| compound | symmetry | case | theory | remark | static εr |
|---|---|---|---|---|---|
| Sc3In2GaN6 | No. 156 | - | r2SCAN | - | 12.5 |
| In2GaAlP4 | No. 8 | -3.6% (100) biaxial strain, out-of-plane dimension fixed | r2SCAN | - | 10.9 |
| BaSrTe2 | No. 160 | - | r2SCAN | - | 10.7 |
| YCuTeS | No. 8 | - | PBEsol | doubtful | 18.6 |